Ir2HfIn in I4/mmm | r²SCAN | bulk modulus B_0 220 GPa
AuCu3-type UGe3 in Pm-3m | r2SCAN+rVV10 | ΔH_f -0.3 eV per atom [observed: formation enthalpy -25.5 kcal/mol, or -0.276 eV/atom (298 K)]
monoclinic Y2IrGe2 in C2/m | r²SCAN | average volume per atom 21 Å³/atom
cubic Fe2CoAl in F-43m | r²SCAN | total magnetic moment per atom 1.5 μ_B/atom